| Formula | Space group | Case | Theory | Remark | Result |
|---|---|---|---|---|---|
| In$_2$AlP$_2$As | P$\bar{3}$m1, No. 164 | point defect V$_{\mathrm{As}}$[0], 24-atom cell, from the pure elements | MACE-MPA-0 (machine-learned potential) | - | E$_{form}$ 0.05 eV |
| In2Al5 | C2/m | - | PET-OMat-S (machine-learned potential) | - | formation energy from the elements 0.09 eV per atom |
| (111)-oriented CaF2-type NiSi$_2$ surface | - | 15.6 Å film | DFT-PBEsol | - | average nearest-neighbour interatomic distance 2.320 Å; separation of the film's two opposite outermost atomic planes 13.81 Å; smallest interatomic separation 2.299 Å |
| WSSe | R3m | sheet, 2 layers | HSE06@PBE | doubtful | ionization energy 5.81 eV |
| MgZnTe2 | P3m1 | - | PBE+D3(BJ) | - | calculated bandgap 1.36 eV |
| (100)-oriented HInO$_2$ surface | Pmn2$_1$, No. 31 | 10.0 Å film | PBE0@PBE | - | CBM depth below vacuum 4.15 eV |
| Zr$_2$N | P4$_2$/mnm, No. 136 | - | DFT-PBEsol | - | density of electronic states g(E) within roughly 0.2 eV on either side of the Fermi level 0.515 states/eV per atom |
| PtCu | P3m1, No. 156 | - | DFT (r2SCAN) | - | density of electronic states g(E) within roughly 0.4 eV on either side of the Fermi level 0.546 states/eV per atom |